Calculated properties

| crystal | space group | case | functional | remark | ⁶⁹Ga quadrupole coupling constant [MHz] | Voronoi atomic spin population ρ [electrons] |
|---|---|---|---|---|---|---|
| wurtzite GaN | P63mc | gold atom occupying a gallium lattice site (AuGa), charge 0, spin 1, about Cs symmetry, nucleus: Ga with 4 N at 1.93 to 1.96 Å, 3.12 Å from the atom with the most spin, mean of 2 alike | PBEsol on HSE06 geometries | the ground state is unsure | 6.03 | 0.007 |
| β-Ga2O3 | C2/m | lithium–silicon defect pair (LiGa–SiGa), charge +1, spin 1, on the Ga site with 4 O at a mean 1.84 Å and the Ga site with 4 O at a mean 1.84 Å, about C1 symmetry, nucleus: Ga with 6 O at 1.93 to 2.07 Å, 2.03 Å from the atom with the most spin | r2SCAN on HSE06 geometries | - | 12.5 | -0.008 |